{"compound": "MgCd2Zn2O5", "space_group": "I-4m2", "system": "+1.6% biaxial strain in the (001) plane", "method": "HSE06", "power reflection coefficient at 589 nm [%]": 16.18, "refractive index at 589 nm": 2.336, "absorption index k at 589 nm": 0.140, "refractive index at 193 nm": 1.894, "absorption index k at 193 nm": 0.415}
{"compound": "Ru2CoNiAl4", "space_group": "P4/mmm, tetragonal", "method": "OFR2", "power reflection coefficient at 589 nm [%]": 46.01, "refractive index at 589 nm": 2.292, "absorption index k at 589 nm": 2.479, "refractive index at 193 nm": 2.422, "absorption index k at 193 nm": 1.755}